Computed values

| crystal | space group | case | theory | remark | result |
|---|---|---|---|---|---|
| KGaF4 | I-4m2 | - | LDA | - | harmonic average of the effective mass of holes over crystal directions 3.293 mₑ |
| monoclinic YScTa2O8 | C2 | +2.25% shear deformation between [100] and [010] | PBE | doubtful | harmonic average of the effective mass of holes over crystal directions 2.132 mₑ |
| monoclinic ordered Ga0.5Al0.5Sb | Cm | uniaxial strain ε = -1.6% along [001] | PBE | - | harmonic average of the effective mass of holes over crystal directions 0.145 mₑ |
| trigonal MgCdZn2O4 | P3m1 | - | LDA | - | harmonic average of the effective mass of holes over crystal directions 0.377 mₑ |
| orthorhombic Cd2BeS2Se | Imm2 | - | PBEsol | - | harmonic average of the effective mass of holes over crystal directions 0.326 mₑ; isotropic shear modulus μ (Hill approximation) 24.89 GPa; aggregate Young's modulus Y (VRH) 66.36 GPa; Poisson's ratio (Hill) 0.333; polycrystalline longitudinal sound velocity 4.554 km s⁻¹ |
| Y2GeSiO7 | Cm | +2% biaxial strain in the (001) plane | WC | doubtful | harmonic average of the effective mass of holes over crystal directions 2.342 mₑ |
| HfS2 | - | sheet | MS2 | - | harmonic average of the effective mass of holes over crystal directions 0.268 mₑ |
| K3NaCr2O8 | P-3m1 | +3% uniaxial strain along [0001] | LDA | doubtful | harmonic average of the effective mass of holes over crystal directions 3.833 mₑ |
| monoclinic ScGa2Al3N6 | Cm | - | PBE | doubtful | harmonic average of the effective mass of holes over crystal directions 0.826 mₑ |
| SbI3 | P63 | -2.4% uniaxial strain along [11-20] | LDA | doubtful | harmonic average of the effective mass of holes over crystal directions 1.908 mₑ; E(ε) − E(0) 2.005 meV/atom; uniaxial stress (tension positive) -0.702 GPa |
| tetragonal Sr2InTaO6 | I4/m | - | LAK | doubtful | harmonic average of the effective mass of holes over crystal directions 2.464 mₑ |
| monoclinic W2Mo2S5Se3 | Pm | - | PBE+D3(BJ) | - | harmonic average of the effective mass of holes over crystal directions 0.797 mₑ |